First-principles data

| Formula | System | Functional | Remark | Result |
|---|---|---|---|---|
| amorphous gallium-zinc oxide (1:2 Ga:Zn) | O atom (bonded to 2 Ga and 1 Zn; to 2 Ga and 2 Zn without the defect; 2.97 Å from the defect) at interstitial H (charge -1; as a hydroxyl; nearest metals Zn at 2.5 Å, Zn at 2.6 Å, Ga at 2.7 Å, Zn at 2.7 Å and Ga at 2.7 Å) | r²SCAN | such values missed their lab check; a learned potential made the glass; metals trap two of the electrons, and in HSE06 such forms are almost never as stable as charge +1; includes a lasting rearrangement of the glass | ¹⁷O C_Q 4.03 MHz; quadrupolar asymmetry 0.75 |
| a-InGaZnO4 obtained at a quenching rate of 3 K ps⁻¹ | O atom (bonded to 1 In, 1 Ga and 2 Zn; 2.83 Å from the defect) at an O vacancy with one H 2.2 Å away (charge -1; as H on metal; the missing O was bonded to 1 In, 1 Ga and 2 Zn; the metals nearest to the vacant site are Ga at 1.7 Å, Zn at 1.8 Å, Zn at 2.3 Å, In at 2.4 Å and Zn at 2.9 Å) | LAK on r2SCAN geometries | such values missed their lab check; a learned potential made the glass; metals trap two of the electrons, and in HSE06 such forms are almost never as stable as charge +1; the sign means little, as η is near 1 | ¹⁷O C_Q -1.35 MHz |
| amorphous In-Ga oxide (In:Ga = 3:1) | O atom (bonded to 4 In; 2.77 Å from the defect) (the lower in coupling of 2 such) at an O vacancy holding two H (charge +2; as one H on metal and a hydroxyl; the missing O was bonded to 3 In and 1 Ga; nearest metals In at 2.1 Å, Ga at 2.2 Å, In at 2.2 Å, In at 2.5 Å and In at 3.4 Å) | HSE06 on r2SCAN geometries | such values missed their lab check; a learned potential made the glass | ¹⁷O C_Q -1.91 MHz |
| amorphous Ga-Zn oxide (Ga:Zn = 1:5) | O atom (bonded to 4 Zn; 3.24 Å from the defect) at an O vacancy holding one H (charge +1; as H on metal; the missing O was bonded to 1 Ga and 3 Zn; nearest metals Ga at 1.8 Å, Zn at 2.1 Å, Zn at 2.6 Å, Zn at 2.8 Å and Ga at 3.2 Å) | r²SCAN | such values missed their lab check; a learned potential made the glass | ¹⁷O C_Q 4.77 MHz; quadrupolar asymmetry 0.26 |